{"formula": "Mg2GeO4", "sg": "Pbam", "case": "(010) surface, 9.0 Å film", "lab value": "Mg2GeO4 (spinel, Fd-3m): optical gap 5.1 eV (film, spectroscopic ellipsometry)", "xc": "LDA", "calculated bandgap [eV]": 3.3}
{"formula": "MgRh2Zn2(100) slab", "sg": "P4/mbm, tetragonal", "case": "6.9 Å thick film", "xc": "HSE06", "calculated bandgap [eV]": 0.0}
{"formula": "Na2Li2HfO4", "sg": "C2/m", "case": "(001) surface, 18.4 Å film", "xc": "PBEsol", "surface energy σ [J m⁻²]": 0.5}
{"formula": "KLaO2", "sg": "P6_3/mmc, hexagonal", "case": "Au_K defect, 1-in-8 replacement", "xc": "PBEsol", "ΔE_sub [eV]": 2.7}